Simulation summary

crystal, space group, system, theory, mean nearest-neighbour distance [Å], slab thickness d between the centres of the outermost atoms [Å], shortest interatomic distance [Å]
monoclinic Si2GeN4(0 1 0) slab, #11, film thickness 5.9 Å, DFT (LDA), 1.679, 4.911, 1.602
monoclinic ordered Hf0.5Zr0.5O2(0 0 1) slab, #4, film thickness 5.3 Å, DFT-PBE, 1.988, 4.332, 1.944
orthorhombic CuS(0 0 1) slab, #63, film thickness 21.1 Å, DFT (LDA), 2.163, 18.48, 2.097
rhombohedral ordered In0.8Al0.2P0.6Sb0.4(0 1 0) slab, #160, film thickness 6.4 Å, DFT-PBEsol, 2.537, 5.262, 2.316